Simulation summary

crystal, system, functional, remark, result
bare ruthenium(0001), "reaction MoCl5 → MoCl4* + Cl* at a full inhibitor layer of ethanol (bound by EtOH → C2H5O* + ½ H2; 5.7 per nm²), less one molecule per cell,, surface cell area 1.57 nm²", rev-vdW-DF2//r²SCAN+rVV10, "not checked against measurements; the inhibitors move aside, over an unknown barrier", "reaction energy to the adsorbed products, relative to the separated reactants -3.62 eV"
the reaction WO((CH3)3CN)* → WO* + (CH3)3CN* on W(110), -, r²SCAN+rVV10//rev-vdW-DF2, this method puts whole depositions too far uphill, "energy change of the surface reaction, each species adsorbed on its own -0.03 eV"
amorphous Al2O3 film surface with an areal OH density of 7.2/nm², "reaction C6H6N* + H2O → aniline + OH* at a full inhibitor layer of aniline (bound by aniline + OH* → C6H6N* + H2O; 4.5 per nm²), surface cell area 1.11 nm²", HSE06-D3(BJ)//r²SCAN+rVV10, r2SCAN+rVV10 missed its lab check on layers' densities and losses; one patch of a glass that a learned potential made; the slab has a lower form, "reaction energy to the adsorbed products, relative to the separated reactants -0.52 eV; reaction energy from the separated reactants to the separated products -0.06 eV; by-product desorption energy 0.46 eV"
bare Mo(110), "reaction Mo(NMe2)4 → C8H23MoN4* + H* (by C-H scission; Mo(NMe2)4 = tetrakis(dimethylamido)molybdenum) at a full inhibitor layer of acetic acid (bound by AcOH → C2H3O* + O* + ½ H2; 3.9 per nm²), 1.54 nm² cell", optB88-vdW//r²SCAN+rVV10, "not checked against measurements; a product has no bond to the surface, and might desorb", "reaction energy to the adsorbed products, relative to the separated reactants -0.72 eV"
"Si(100)-(2×1), with one H on each dimer atom", "reaction Mo(NMe2)4 → Mo(NMe2)3* + NMe2* (opening one of the surface's Si-Si bonds; Mo(NMe2)4 = tetrakis(dimethylamido)molybdenum), 1.18 nm² cell", HSE06-D3(BJ)//r²SCAN+rVV10, not checked against measurements, "reaction energy to the adsorbed products, relative to the separated reactants -0.71 eV"
a-Si3N4 with 4.3 NH2/nm² and 4.3 NH/nm², "reaction N-H* + HfI4 → N-HfI3* + HI at a full inhibitor layer of butanal (bound by butanal → C4H8O*; 0.9 per nm²), surface cell area 1.16 nm²", optB88-vdW//r²SCAN+rVV10, not checked against measurements; its edge-sharing tetrahedra may be unusually reactive; one patch of a glass that a learned potential made; other bonds change too; the slab has a lower form, "reaction energy to the adsorbed products, relative to the separated reactants -1.89 eV; reaction energy from the separated reactants to the separated products -0.95 eV"
the reaction Al(acac)Cl2* → Al(acac)Cl* + Cl* on Al/Co-terminated CoAl(110), acac: acetylacetonate, r²SCAN+rVV10//rev-vdW-DF2, this method puts whole depositions too far uphill; the program warned about an electronic state; the slab's lower magnetic state isn't used, "energy change of the surface reaction, each species adsorbed on its own -0.12 eV"
the reaction CH3CCC(CH3)O* → CH3CCCCH3* + O* on Al/Ni-terminated NiAl(110), -, optB88-vdW//rev-vdW-DF2, not checked against measurements, "energy change of the surface reaction, each species adsorbed on its own -0.36 eV"
dissociation of adsorbed CH3C(CH2)C(CH2)CH2 into CH3C(CH)C(CH2)CH2* and H* on Al-terminated RuAl(100), -, r²SCAN+rVV10//rev-vdW-DF2, not checked against measurements, "energy change of the surface reaction, each species adsorbed on its own 0.64 eV"
reaction Rh(CH2CHCHCH2)(Cp)* → Rh(Cp)* + CH2CHCHCH2* on Rh(111), -, rev-vdW-DF2, this method puts whole depositions too far uphill, "energy change of the surface reaction, each species adsorbed on its own -0.54 eV"
amorphous TiO2 with 4.1 OH per nm², "reaction Ru(tmm)(CO)3 → Ru(tmm)(CO)2* + CO (Ru(tmm)(CO)3 = tricarbonyl(trimethylenemethane)ruthenium) at a full inhibitor layer of ethanol (bound by EtOH + OH* → C2H5O* + H2O; 4.1 per nm²), less one molecule per cell,, 1.46 nm² cell", HSE06-D3(BJ)//r²SCAN+rVV10, not checked against measurements; one patch of a glass that a learned potential made, "reaction energy to the adsorbed products, relative to the separated reactants 0.67 eV; reaction energy from the separated reactants to the separated products 0.94 eV"
CH3NCH2* → CH3NCH* + H* on Ir(111), -, rev-vdW-DF2, not checked against measurements, "energy change of the surface reaction, each species adsorbed on its own -0.25 eV"
surface reaction Al(N(CH3)2)I(ads) → Al(N(CH3)2)(ads) + I(ads) on Al3Ti(110) with Al termination, -, RPBE//rev-vdW-DF2, this method puts whole depositions too far uphill, "energy change of the surface reaction, each species adsorbed on its own 0.76 eV"
bare copper(111), "reaction Hf(NMe2)4 → C8H23HfN4* + H* (by C-H scission; Hf(NMe2)4 = tetrakis(dimethylamido)hafnium) at a full inhibitor layer of hexafluoroacetylacetone (enol) (bound by Hhfac → C5HO2F6* + ½ H2; 2.7 per nm²), less one molecule per cell,, surface cell area 1.48 nm²", optB88-vdW//r²SCAN+rVV10, "not checked against measurements; a product has no bond to the surface, and might desorb; the inhibitors move aside, over an unknown barrier", "reaction energy to the adsorbed products, relative to the separated reactants -1.17 eV"
amorphous SiO2 with 4.1 Si-CH3 per nm², "etch step (*O)3Si(CH3) + HF(g) → (*O)3SiF + CH4(g) (HF replacing CH3), at a site where one Si atom starts bonded to O at 1.62, O at 1.64, O at 1.67, C at 1.85 Å, 1.45 nm² cell", RPBE//r²SCAN+rVV10, not checked against measurements; may include the release of crowding strain; one patch of a glass that a learned potential made; one site of one small amorphous model, "reaction energy from the separated reactants to the separated products -1.66 eV; reaction energy to the adsorbed products, referenced to the separated reactants, excluding desorption -1.62 eV; E_des of the gaseous product -0.04 eV"
"reaction SiH4(a) → SiH3(a) + H(a) on PtSi(011), Si termination, b < a < c axis convention", -, r²SCAN+rVV10//rev-vdW-DF2, not checked against measurements, "energy change of the surface reaction, each species adsorbed on its own -1.63 eV"
bond-breaking step that turns adsorbed AlH(CH3)F into adsorbed AlH(CH3) plus fluorine adatom on Al/Rh-terminated RhAl(110), -, rev-vdW-DF2, this method puts whole depositions too far uphill; a bond is so stretched that an adsorbate may be little more than its pieces, "energy change of the surface reaction, each species adsorbed on its own 0.80 eV"
the reaction SiF3CH3* → SiF2CH3* + F* on Si-terminated tetragonal MoSi2(112), -, rev-vdW-DF2, not checked against measurements, "energy change of the surface reaction, each species adsorbed on its own -0.74 eV"
amorphous InGaZnO4 film surface with an areal OH density of 6.9/nm², "reaction HfCl4 → HfCl3* + Cl* at a full inhibitor layer of butanethiol (bound by BuSH + OH* → C4H9S* + H2O; 5.2 per nm²), less one molecule per cell,, surface cell area 1.16 nm²", optB88-vdW//r²SCAN+rVV10, not checked against measurements; one patch of a glass that a learned potential made; the slab has a lower form, "reaction energy to the adsorbed products, relative to the separated reactants -1.96 eV"
bond-breaking step that turns adsorbed CH3CH2CH2N(CH3)CH3 into adsorbed CH3CHCH2N(CH3)CH3 plus hydrogen adatom on Ni/Si-terminated NiSi(111), -, RPBE//rev-vdW-DF2, not checked against measurements, "energy change of the surface reaction, each species adsorbed on its own -0.36 eV"
aminated monoclinic HfO2(001) surface with 3.8 NH2 and 3.8 OH groups per nm² (all in bridging sites), "reaction NH2* + BuSH → SBu* + NH3 (BuSH = butanethiol), surface cell area 1.06 nm²", r²SCAN+rVV10, not checked against measurements; the slab has a lower form, "reaction energy to the adsorbed products, relative to the separated reactants -0.65 eV; reaction energy from the separated reactants to the separated products -0.08 eV; overall energy change from isolated reactants to isolated products (with annealing of the surface) -0.25 eV; by-product desorption energy 0.56 eV"
elementary step CHCHC* → CHCC* + H* over the silicon-terminated (021) facet of C49-phase TiSi2 (axis convention a < c < b), -, RPBE//rev-vdW-DF2, not checked against measurements, "energy change of the surface reaction, each species adsorbed on its own 0.52 eV"
Al(C2H5)2Cl* → Al(C2H5)Cl* + C2H5* on Al/Ir-terminated IrAl(110), -, r²SCAN+rVV10//rev-vdW-DF2, this method puts whole depositions too far uphill, "energy change of the surface reaction, each species adsorbed on its own -0.25 eV"
dissociation of adsorbed SiHCl3 into SiCl3* and H* on Si-terminated NbSi2(10-12), -, optB88-vdW//rev-vdW-DF2, not checked against measurements, "energy change of the surface reaction, each species adsorbed on its own -0.79 eV"